We ran r²SCAN on amorphous tin zinc oxide with Sn:Zn = 1:2 (remark: a learned potential made the glass; not checked against measurements) and found that its share of Sn atoms with coordination number 4 is 2 %, its share of Sn atoms with coordination number 5 is 23 % and its share of Sn atoms with coordination number 6 is 74 %.
We ran DFT-LDA on Pca2₁ ZrO2 with 6.25% Sc on cation sites, compensated by vacancies on 1.56% of O sites (clamped to the polar phase's (001) plane at +1% biaxial strain, in its own lowest orientation, one quasi-random Zr30Sc2O63 cell) (remark: not checked against measurements) and found that its energy relative to the polar Pca21 film is -4.8 meV per formula unit.
We ran HSE on Al_C in diamond (C) (net spin 2 μB at charge +1 and 1 μB at charge 0) (remark: such barriers missed their lab check, and real ones can be far lower) and found that its classical capture barrier from the configuration-coordinate curves (hole capture at charge 0) is 0.02 eV.
We ran scalar-relativistic r2SCAN on a pair of neutral Zr and Re atoms in vacuum (lowest electronic state found, positive if the Re end is positive) and found that its dipole moment (0.8 Å apart) is -3.06 D, its dipole moment (0.9 Å apart) is -2.34 D, its dipole moment (1 Å apart) is -2.63 D, its dipole moment (1.1 Å apart) is -3.10 D, its dipole moment (1.2 Å apart) is -3.48 D and its dipole moment (1.3 Å apart) is -3.70 D.
When Sm-doped tetragonal (P42/nmc) ZrO2 with Sm on 12.5% of cation sites and compensating vacancies on 3.12% of O sites (stress-free, one quasi-random Zr28Sm4O62 cell) is calculated with r2SCAN+rVV10 (remark: this method missed its lab check; a more distorted form of the stress-free polar phase is lower), the energy relative to the polar Pca21 phase is -56.3 meV per formula unit.
When a ~15 Å melt-quenched TaN barrier between hcp Ru(0001) contacts (mean of 3 small samples, listed from the bottom up, close-packed rows parallel) is calculated with r2SCAN + Landauer transport (remark: this method missed its lab check on sharp joins of pure metals; a learned potential made the glass), the specific resistance is 6.90 fΩ m².
We ran r2SCAN-D4//ωB97X-D3(BJ) on the product complex of the gas-phase silylation Rh(CH2CHCH2)3 + SiH4 → Rh(CH2CHCH2)2(SiH3) + CH3CHCH2 (singlet) (remark: not checked against measurements) and found that its enthalpy at 298 K relative to the separated reactants is -77.5 kJ/mol.
We ran HSE on interstitial C in GeSi3 in P-4m2 (an ordered alloy, with the pure elements as reservoirs) (remark: a lower state may be missing; not checked against measurements) and found that its formation energy with Fermi level in mid gap is 3.54 eV, its most stable charge with Fermi level in mid gap is 0.00 e, its formation energy with Fermi level at valence band top (charge +1) is 3.37 eV, its formation energy with Fermi level at valence band top (charge 0) is 3.54 eV and its formation energy with Fermi level at valence band top (charge -1) is 4.45 eV.
We ran r2SCAN+rVV10 on the etch step (*Si)2(*SiH)Si(NH2) + H2O(g) → (*Si)2Si(NH2)(OH) + *SiH2 (H2O breaking the Si-Si dimer bond) on Si(100)-(2×1), with one H on each dimer atom (1.18 nm² cell) (remark: its k-points omit Γ, so the gap may be too wide) and found that its highest occupied level of the slab (before the step, relative to vacuum) is -4.96 eV and its lowest unoccupied level of the slab (before the step, relative to vacuum) is -3.28 eV.
We ran r²SCAN on an O atom (bonded to 1 In, 1 Ga and 1 Zn; 3.10 Å from the defect) at an O vacancy (charge 0; the missing O was bonded to 3 Ga; nearest metals Ga at 1.4 Å, Ga at 1.6 Å, Ga at 2.1 Å, Ga at 2.8 Å and Ga at 3.4 Å) in amorphous In-Ga-Zn oxide (In:Ga:Zn = 1:4:1) (remark: such values missed their lab check; a learned potential made the glass) and found that its quadrupole coupling C_Q of ¹⁷O is 5.20 MHz and its field-gradient asymmetry η is 0.38.
When In1 Pt1 in C2/m (r2SCAN structure, axes b < c < a) is calculated with GGA-PBEsol, the product ρλ of resistivity and mean free path (constant mean free path, from the conductivity's mean over directions) is 15.6 ×10⁻¹⁶ Ω m².
When hydrogen diffusion along the (11-22)[1-100] symmetric tilt grain boundary in hexagonal close-packed ruthenium is calculated with r²SCAN (remark: this method missed its lab check), the energy of the substitutional H above the most stable state of H there is 1.94 eV and the energy of the interstitial H above the most stable state of H there is 0.00 eV.
When the reaction B-O + HF → B-F + H-O of one molecule with one B-O bond in borophosphosilicate glass (Si28B6P4O75, B:P:Si = 3:2:14) (at one 1.36 Å bond picked for a low transition state, with the attacked B bonded to 3 O, and the leaving O to 1 B and 1 Si at an angle of 139° to the bond, in the product) is calculated with r2SCAN+rVV10 (remark: the glass is a bond-switching model; the attacked bond doesn't fully break), the distance from the attacked B to the leaving O is 1.73 Å, the distance from the attacked B to the molecule's F is 1.40 Å, the distance from the molecule's F to the transferred H is 2.23 Å and the distance from the leaving O to the transferred H is 0.97 Å.
We ran r2SCAN+rVV10 on AlEt3 adsorbed on bare Ti(0001) (coverage 0.84 per nm², reacted: split into AlC6H9 (on Ti) and 6 × H (on Ti), 6 C-H bonds opened) (remark: this method missed its lab check; the slab's magnetism is unchecked; the slab's magnetism is probably much exaggerated; counts from the monomer, though the vapour can be largely dimers; other products may be lower) and found that its reactive adsorption energy from the gas (negative if exothermic) is -8.11 eV.
When diethyl disulfide adsorbed on OH-terminated amorphous SiO2 (4.1 OH nm⁻²) (1.45 nm² cell) is calculated with rev-vdW-DF2//r2SCAN+rVV10 (remark: not checked against measurements; one patch of a glass that a learned potential made; the slab has a lower form), the molecular adsorption energy (negative if bound) is -1.01 eV.
We ran r2SCAN+rVV10 on La-doped, O-deficient Pca2_1 HfO2 with La on 6.25% of cation sites and O vacancies on 1.56% (charge-compensating) plus 1.56% (uncompensated) of the O sites (stress-free, one quasi-random Hf30La2O62 cell, single domain, axis 1 the long one and 3 along the polarization as counted from fluorite) (remark: not checked against measurements) and found that its piezoelectric constant d33 is -2.6 pm/V, its piezoelectric constant d31 is -2.7 pm/V, its piezoelectric constant d32 is -2.3 pm/V, its piezoelectric constant d15 is -3.2 pm/V, its piezoelectric constant d24 is 6.0 pm/V and its piezoelectric constant d33,f of a clamped film (along c) is -4.21 pm/V.
When F interstitial in an amorphous Ga-Zn mixed oxide (Ga:Zn = 1:5 by moles of metal) (charge -1, as a fluoride ion, with F bonded to Ga at 1.89 Å, Zn at 2.01 Å) is calculated with r²SCAN (remark: a learned potential made the glass), the highest harmonic wavenumber of the defect's atoms, with the host held is 455 cm-1 and the Bader charge of that F is -0.80 e.
We ran GGA-PBEsol on Ga-doped wurtzite Al0.67Sc0.33N with Ga on 8.33% of cation sites ((0001) film at +2% biaxial strain, one quasi-random Al28Sc16Ga4N48 cell, single domain) (remark: not checked against measurements) and found that its elastic constant C11 is 279 GPa, its elastic constant C12 is 139 GPa, its elastic constant C13 is 128 GPa, its elastic constant C33 is 143 GPa and its elastic constant C44 is 108 GPa.
We ran PBE0-D3(BJ)//ωB97X-D3(BJ) on gaseous CrOBr2 (name: dibromooxochromium) (remark: the singlet is spin-contaminated, so the true gap is probably about twice this) and found that its electronic energy of the singlet relative to the triplet is 0.42 eV.
We ran r2SCAN+rVV10//rev-vdW-DF2 on Si2H6(a) → SiH3SiH2(a) + H(a) on NiSi(111)-Ni/Si (remark: not checked against measurements) and found that its reaction energy (each species adsorbed separately) is -1.34 eV.
We ran rev-vdW-DF2 on splitting of chemisorbed SiHOCH3 into adsorbed SiOCH3 and a hydrogen adatom on Si-terminated TaSi2(10-12) (remark: not checked against measurements; the surface itself rearranges) and found that its reaction energy (each species adsorbed separately) is -0.15 eV.
We ran RPBE + transition-state theory with r2SCAN vibrations on V_Al in Al3 Cu2 in P-3m1 (remark: the same calculation in r2SCAN missed its lab check on diffusion in compounds; its lowest form is Cu vacancy plus Cu on Al's site) and found that its log10 of the defect's own diffusion coefficient in cm²/s at 300 °C (along c) is -9.1.
We ran HSE06 + Boltzmann transport with a constant relaxation time on beta-MoGe2 (r2SCAN structure) (remark: the same calculation in r2SCAN missed its lab check on Hall coefficients for a constant mean free path; the mean Hall coefficient's sign depends on the scattering that is assumed) and found that its ordinary weak-field Hall coefficient at 295 K (negative if electron-like) (field along a) is -11.6 ×10⁻¹⁰ m³/C, its ordinary weak-field Hall coefficient at 295 K (negative if electron-like) (field along c) is 91.8 ×10⁻¹⁰ m³/C and its ordinary weak-field Hall coefficient at 295 K (negative if electron-like) (averaged over directions) is 22.9 ×10⁻¹⁰ m³/C.
When gaseous RhI⁺ (quartet, cation of: rhodium monoiodide) is calculated with ωB97X-D3(BJ) (remark: a ground state's spin is unsure), the Hirshfeld charge on the Rh atom is 0.69 e, the Hirshfeld charge on the I atom is 0.30 e, the Hirshfeld spin population on the Rh atom is 2.14 and the Hirshfeld spin population on the I atom is 0.86.